Simulation summary

Li8ZrW6N12 [P-31m], temperature: 300 by Boltzmann equation in r²SCAN => mean phonon Γ/ω (r2SCAN, 300 K) 0.5 %
Pt2Al3O6H [P-3m1, #164] by r²SCAN+D4 => heat of formation -2.33 eV per atom
Pd3AuBi8 [R-3, #148] by the Boltzmann equation for a metal (on r²SCAN's electron-phonon coupling, with PBEsol's spin-orbit correction) => electronic mean free path ℓ at T = 300 K from r²SCAN, with any spin–orbit coupling correction included 4.7 nm, phonon contribution to the electrical resistivity at 300 K 79.89 μΩ·cm, r2SCAN square-wire resistivity ρ (w = 8 nm, T = 300 K, any SOC correction included) 115.1 μΩ·cm, r2SCAN Drude scattering time τ of electrons at 300 K, including any SOC correction 8.9 fs, r2SCAN electrical resistivity anisotropy ratio (max/min, including any SOC correction) 1.06, lowest principal value of ρ_e-ph at 300 K from r2SCAN with any correction for spin-orbit interaction 77.08 μΩ·cm
half-Heusler LuPtSb [F-43m], (210) surface by r2SCAN meta-GGA => surface energy per unit area 1.40 J/m^2